Calculated properties

Formula  Space group  System  Functional  Total spin magnetic moment of the cell [μB]  Maximum local spin moment [μB]
CuBC4N4  P-43m  Al incorporated on the N sublattice, substitution level 1/16  r2SCAN  2  0.781